compound & space group & case & theory & remark & result \\
\hline
Ge2BiInSe5 & Cm & - & r²SCAN & - & volume 27 Å³ per atom \\
AlNaRb2H6 & Fm-3m, #225 & - & LDA & - & CBM effective mass 0.37 m0 \\
BaPdHgGa & R3m & - & HSE06 & - & near-Fermi-level density of states (DOS, window half-width ≈ 0.2 eV) 0.457 states/eV per atom; Fermi-surface average of vF 6.545 10⁵ m/s; Voigt–Reuss–Hill shear modulus 16.26 GPa; Young's modulus E in the Hill approximation 43.88 GPa; elastic constant C11 79.73 GPa; elastic constant C12 43.77 GPa \\
Li2SrCaAs2 & P-3m1 & - & r²SCAN & - & hole eff. mass (directional harmonic avg.) 0.250 m0 \\
Zn3Cd2Se3Te2 & R3m, #160 & biaxially strained by +1% in the (11-20) plane & PET-OMat-S (machine-learned potential) & - & volume 29 Å³ per atom \\
InGa4As4P & Imm2 & - & TASK & - & hole eff. mass (directional harmonic avg.) 0.171 m0 \\
Hf2ZrS3Se3 & P3m1, #156 & fixed ZrPt2S3Se3 cell & LDA & doubtful: the gap is so narrow that the bands may be crossed or inverted & computed min. direct gap 0.721 eV \\
Y3SbTe2 & P-3m1, #164 & fixed In3SbTe2 cell & r²SCAN & - & ρ0 × λ (∥ c) 16.64 10⁻¹⁶ Ω m² \\